formula  symmetry  case  method  remark  result
tantalum sulfide Ta2S3  P6322  point defect Sb_{Ta} (site 1 of 3), on 1 of 24 sublattice sites  TM  -  density of states within about 0.4 eV of the Fermi energy 0.434 states/eV per atom
TiHf2NbO8  Cmmm  -  MACE-MPA-0 (machine-learned potential)  -  bulk elastic modulus 197 GPa
intermetallic Ag9PdCu6  Pm  two dopants in close proximity  MACE-MPA-0 (machine-learned potential)  -  pair association energy (negative favors association) 0.094 eV
CFe2Ge2LaY  Cm  -  DFT (r2SCAN)  -  minimum optical phonon frequency ω_min at the Γ point (imaginary modes negative) 109.0 1/cm
copper nickel germanide Cu2Ni3Ge2  R-3m  -  DFT (PBEsol)  -  minimum optical phonon frequency ω_min at the Γ point (imaginary modes negative) 90.52 1/cm
CaCsF2H  P4/mmm  point defect Na_{Ca}, on 1 of 6 sublattice sites  DFT (PBEsol)  doubtful: the moment doesn't fit the electron count, so bands are partly filled on this k-mesh  total spin magnetic moment of the cell 0.778 μB; maximum local spin moment 0.194 μB
BaAgTeF  P4/nmm  Li substituting for Ag, 1 in 8  r2SCAN+rVV10  -  calculated widest band gap in the vicinity of the Fermi level 2.225 eV; calculated E_LUMO − E_HOMO 2.225 eV
Co3Pd  -  (0001) film, about 8 Å thick  DFT-LDA  -  density of states within about 0.2 eV of the Fermi energy 0.839 states/eV per atom; spin polarisation in the vicinity of the Fermi level -64.45 %; maximum local spin moment 1.747 μB
ordered GeS0.5Se0.5  P21/c  two-dimensional (2D) nanosheet, 2 ML  r2SCAN+rVV10  -  conduction band minimum below the vacuum level 3.53 eV
(001)-oriented intermetallic Pd6CuAl2 surface  Fmmm  film 12.1 angstroms in thickness  HSE03  -  calculated bandgap energy 0.00 eV
CoMoO6Te  P21212  two-dimensional (2D) nanosheet, 1L nanosheet  r2SCAN+rVV10  not the ground state  hole effective mass mh* harmonically averaged over directions 5.857 m_0; maximum local spin moment 2.644 μB
Y3Rh2AgIn3  P-62m  Pb substituting for In, 16.7% Pb  DFT-LDA  -  density of states within about 0.4 eV of the Fermi energy 0.587 states/eV per atom